Computed values

P at the Σ11 (113)[1-10] symmetric tilt grain boundary in fcc Cu, sitting substitutionally on Cu positions, solute excess counted as 3.14 solute atoms per nm² by r2SCAN => minimum P-Cu internuclear distance 2.36 Å, Bader charge on the phosphorus solute -0.55 e, increase in normal expansion over the pure, solute-free grain boundary -0.01 Å